1. GaP (gallium phosphide), N–S defect pair (N_P–S_P), charge 0, spin 1/2, about Cs symmetry, nucleus: Ga with 1 N at 2.05 Å, 2 P at 2.43 to 2.44 Å and 1 S at 2.59 Å, with the most spin: r2SCAN on HSE06 geometries (remark: this charge is never the stable one; the isotropic part lacks core polarization; in a test radical the isotropic part was over 25% off the all-electron value) isotropic ⁶⁹Ga hyperfine coupling a 2067 MHz, axial ⁶⁹Ga hyperfine coupling b (A∥ = a + 2b) 17.1 MHz
2. β-gallium oxide, S–vacancy defect pair (S_O–V_O), charge +1, spin 1/2, on the O site with 3 Ga at a mean 1.91 Å and the O site with 3 Ga at a mean 1.91 Å, about C1 symmetry, nucleus: Ga with 5 O at 1.90 to 2.02 Å, 3.54 Å from the atom with the most spin: PBEsol on HSE06 geometries (remark: this charge is never the stable one; the isotropic part lacks core polarization) isotropic ⁶⁹Ga hyperfine coupling a 147 MHz, axial ⁶⁹Ga hyperfine coupling b (A∥ = a + 2b) 6.52 MHz
3. GaN (gallium nitride), Rh at the Ga position, charge +1, spin 1/2, about C1 symmetry, nucleus: Ga with 4 N at 1.93 to 1.97 Å, 3.19 Å from the atom with the most spin: HSE06 hybrid DFT (remark: the isotropic part lacks core polarization) isotropic ⁶⁹Ga hyperfine coupling a -23.4 MHz, axial ⁶⁹Ga hyperfine coupling b (A∥ = a + 2b) -0.95 MHz
4. GaAs (gallium arsenide), Pt at the Ga position, charge -2, spin 1/2, about Cs symmetry, nucleus: Ga with 4 As at 2.43 to 2.47 Å, 3.84 Å from the atom with the most spin, mean of 2 alike: DD-PBE0 on HSE06 geometries (remark: the isotropic part lacks core polarization) isotropic ⁶⁹Ga hyperfine coupling a 123 MHz, axial ⁶⁹Ga hyperfine coupling b (A∥ = a + 2b) 5.15 MHz